Calculated properties

With LDA, we obtain for ordered Ta5Mo0.5W0.5 (C2/m, monoclinic) a N(E) within ~0.4 eV of EF of 1.135 states/eV per atom.
With LDA, we obtain for AgCuSb (F-43m, cubic) a N(E) within ~0.4 eV of EF of 0.354 states/eV per atom.
Calculations on Hf2Nb4CN5 (P3m1, trigonal) with vdW-DF-cx yield a N(E) within ~0.4 eV of EF of 0.380 states/eV per atom.
Calculations on fluorite-type NiSi2 with HSE03 yield a N(E) within ~0.4 eV of EF of 0.243 states/eV per atom.
Calculations on TiMo3Si2C6 (P3m1, trigonal) (uniaxial [0001] strain of +0.75%) with r²SCAN-L yield a N(E) within ~0.4 eV of EF of 0.444 states/eV per atom, a ΔE vs. the undeformed cell of 0.672 meV per atom and a σ_uniaxial (tensile > 0) of 2.304 GPa.
Calculations on V9Ti2Re (Cmmm) (+3% biaxial strain in the (010) plane, other dimensions held) with r2SCAN yield a N(E) within ~0.4 eV of EF of 1.481 states/eV per atom, a ΔE vs. the undeformed cell of 29.64 meV per atom and a ⟨σ∥⟩ (tension positive) of 10.53 GPa.
Calculations on In6NPSb4 (Pmm2) with PBEsol yield a N(E) within ~0.4 eV of EF of 0.132 states/eV per atom, a VRH shear modulus G of 21.97 GPa, a polycrystalline Young's modulus (Hill) of 57.77 GPa, a ν_VRH of 0.315, a polycrystalline longitudinal elastic wave velocity vl of 3.731 km/s and an aggregate shear-wave velocity VS of 1.940 km/s.
Calculations on TaMo2N3 (R32, rhombohedral) with OFR2 yield a N(E) within ~0.4 eV of EF of 0.510 states/eV per atom and an energy relative to the composition-weighted average of MoN and TaN in their P-6m2 forms of -0.862 meV per atom.
Calculations on NbVB4 (Pmma, orthorhombic) (superlattice with 2/2 periodicity) with PBEsol yield a N(E) within ~0.4 eV of EF of 0.421 states/eV per atom, a VRH shear modulus G of 230.1 GPa, a polycrystalline Young's modulus (Hill) of 549.0 GPa, a ν_VRH of 0.193, a polycrystalline longitudinal elastic wave velocity vl of 9.934 km/s and an aggregate shear-wave velocity VS of 6.127 km/s.
With PBEsol, we obtain for TaAs2 (P-1, triclinic) a N(E) within ~0.4 eV of EF of 0.125 states/eV per atom and a maximum phonon frequency at Γ (simulation cell) of 277.3 cm-1.
Calculations on LaNdRh4Pt6 (Immm, orthorhombic) with PBEsol+SOC yield a N(E) within ~0.4 eV of EF of 1.230 states/eV per atom, a maximum spin magnetic moment on a single atom of 2.878 μ_B and a magnitude of the largest atomic orbital magnetic moment of 1.885 μ_B.
With BEEF-vdW, we obtain for delta′-NbN (P6_3/mmc, hexagonal) a N(E) within ~0.4 eV of EF of 0.223 states/eV per atom.